First-principles data

Task: estimate the r2SCAN, from the optical spectrum result for Mg5Hg3Sb (P63/mcm).
Answer: conduction-electron plasma energy 4.83 eV

Q: What does HSE06 give for BaPoO3 (R-3c, #167)?
A: The calculated minimum direct band gap is 0.19 eV.